We ran r2SCAN on r2SCAN+rVV10 geometries on a B atom (bonded to 3 Cl, and to O of the surface) of intact adsorbed BCl3 on surface-hydroxylated m-HfO2(-111) (2.3 OH_t and 2.3 OH_br per nm²) (coverage = 0.76/nm2) (remark: a bond of the surface opens) and found that its Bader atomic charge q(B) in the electronic ground state is 2.12 e, its Bader charge on core-ionised B, counting the hole's positive charge is 1.09 e and its increase in the adsorbate's Bader electron population with the core hole (an overestimate of the charge transfer) is 0.48.
When B on Si's site at the double Shockley stacking fault (6,2) on (0001) in SiC (space group P63mc) (4H polytype, Zhdanov numbers counted towards the Si face, charge -1) is calculated with r2SCAN (VASP), the QTAIM charge of B in the site adjacent to the fault plane is 1.8 e, the distance from B on the site closest to the fault plane to its nearest C neighbor is 1.766 Å, the B off-site displacement (site nearest the fault plane) is 0.00 Å, the Bader charge of B far from the fault is 1.8 e, the distance from B to its nearest C neighbor in the bulk-like region far from the fault is 1.766 Å and the off-site shift Δr(B) at a site remote from the fault is 0.00 Å.